Co3NiAl4 (Im-3m) was studied in DFT (PBE), where its computed band gap equals 0.00 eV.
Within HSE06@PBE, ZnHgS2 (P3m1, no. 156) is found to have a computed band gap of 1.46 eV.